compound & case & theory & remark & result \\
\hline
As-doped γ-InSe (space group R3m), 3.12% As on the Se sublattice, 5.3×10²⁰ cm⁻³ & bulk layered crystal, periodic neutral dopants, site beside 3 In (lower half of its layer, along z), undoped r2SCAN+rVV10 lattice, site symmetry 3m, no SOC & TASK on r2SCAN+rVV10 geometries & not checked against measurements; another form is close in energy, and other methods may prefer it & spectral weight of the unfolded band at the Fermi surface 67 %; As contribution to the band at the Fermi level 15 %; contribution of the replaced host atom to the band at the Fermi surface before doping 2.3 % \\
bulk BAs (F-43m) in which Mg substitutes for 6.25% of the B (N_Mg = 2.3×10²¹ cm⁻³) & periodically repeated neutral dopants, lattice constants fixed at the undoped r2SCAN values, no SOC & LAK on r2SCAN geometries & not checked against measurements & spectral weight of the unfolded band at the Fermi surface 54 %; Mg contribution to the band at the Fermi level 3.7 %; contribution of the replaced host atom to the band at the Fermi surface before doping 2.8 % \\
Si$_{3}$Ge (space group P-4m2) in which Tl replaces 2.08% of the Si atoms (7.5×10²⁰ cm⁻³) & chemically ordered alloy, neutral supercell dopants, site coordinated by 2 Si + 2 Ge, host r2SCAN lattice constants, mm2 site symmetry, SOC neglected & HSE06 on r2SCAN geometries & not checked against measurements; another form is close in energy, and other methods may prefer it; the band is ill-defined at some k-points & spectral weight of the unfolded band at the Fermi surface 67 %; Tl contribution to the band at the Fermi level 9.7 %; contribution of the replaced host atom to the band at the Fermi surface before doping 1.4 % \\
γ-InSe in space group R3m with As on 6.25% of its Se sites, N(As) = 1.1×10²¹ cm⁻³ & bulk layered crystal, periodic neutral dopants, site beside 3 In (lower half of its layer, along z), undoped r2SCAN+rVV10 lattice, site symmetry 3m, no SOC & LAK on r2SCAN+rVV10 geometries & not checked against measurements; another form is close in energy, and other methods may prefer it & spectral weight of the unfolded band at the Fermi surface 58 %; As contribution to the band at the Fermi level 21 %; contribution of the replaced host atom to the band at the Fermi surface before doping 4.4 % \\